First-principles data

We ran r2SCAN on MgPbHgSnTe4 (P2/m) and found that its DOS within ~0.2 eV of E_F is 0.189 states/eV per atom.
We ran HSE06 on SrCaWMoO8 (I-4) and found that its formation energy from the elements is -2.61 eV per atom.
When Zr3SSe5 (P3m1) (+2% biaxial strain in the (0001) plane, other dimensions held) is calculated with GFN1-xTB (tight binding) (remark: doubtful: it relaxed to a cell whose proportions differ from the given one's by over 8%), the frequency of the lowest Γ-point optical mode (negative values denote imaginary frequencies) is 17.33 cm-1.
We ran revTPSS on AgLaPtAu (R3m) and found that its volume is 21.7 Å3/atom.
When SnPb5C4Ge2 (P1) is calculated with PBEsol, the incompressibility is 71 GPa.
We ran PET-MAD-S 1.6 (machine-learned potential) on Pb4SSe2Te (P4/mmm) (-1% biaxial strain in the (001) plane) and found that its volume is 29.8 Å3/atom.
We ran PBEsol on In5GaN5As (P3m1) and found that its volume is 16.4 Å3/atom.
We ran HSE06 on Mg2AlSn (I4/mmm) and found that its volume is 21.1 Å3/atom.
We ran r2SCAN on BaZnO2 (P3121) (-2.4% uniaxial strain along [0001]) and found that its ⟨ε_⊥⟩ is 0.784 %.
We ran HSE06 on Y3GaO6 (Cmc21) (at 4 GPa) and found that its frequency of the lowest Γ-point optical mode (negative values denote imaginary frequencies) is 95.50 cm-1.
When LiSe8 (C2/m) is calculated with HSE06+D3(BJ), the formation energy from the elements is -0.03 eV per atom.
We ran BEEF-vdW on 3R-NbSe2 (R3m) (-0.5% biaxial strain in the (0001) plane) (remark: without LO-TO splitting) and found that its ω_max(Γ) is 276 cm-1.
When Sn3Si7 (I-4m2) (-0.5% biaxial strain in the (001) plane) is calculated with SevenNet-0 (machine-learned potential), the frequency of the lowest Γ-point optical mode (negative values denote imaginary frequencies) is 37.33 cm-1.
We ran SevenNet-l3i5 (machine-learned potential) on KB2BiO6 (R-3) and found that its incompressibility is 45 GPa.
When MgGeAsP (I212121) is calculated with HSE06, the calculated E_g^dir is 1.964 eV.
We ran PBEsol on Ti5MoCN5 (P3m1) and found that its formation energy from the elements is -1.50 eV per atom.